{"formula": "dissociation of adsorbed IrF6 into adsorbed IrF5 and F on B-precovered Ir(211) (3.7 B atoms per nm²)", "case": "1.09 nm² cell", "xc": "harmonic transition-state theory on RPBE//rev-vdW-DF2", "remark": "may be too fast, as any rise to the separated fragments isn't counted; further bonds break past the saddle", "log10(kf/s⁻¹) at 200 °C": 13.0, "log10(kf/s⁻¹) at 300 °C": 13.1, "log10(kf/s⁻¹) at 400 °C": 13.1, "base-10 logarithm of the reactive sticking coefficient at 300 °C": 0.0}
{"formula": "first transition state in the aqueous cleavage of the Si-O bond of Si(OSiH3)(CH3)2-OSiH3 (a cluster model of a low-k organosilicate) by H3PO4 with H3O⁺", "case": "3 further explicit waters, etchant at 1 mol/L, its parts already together, associative path; at this point: Si-O forms and H transfer", "xc": "B3LYP-D4/C-PCM", "Si–O_LG distance (LG: leaving group) [angstrom]": 1.810, "unsigned wavenumber of the imaginary mode [cm⁻¹]": 309, "length of the forming Si–O bond [angstrom]": 2.341, "angle between the incoming and leaving groups at the reaction center [deg]": 172}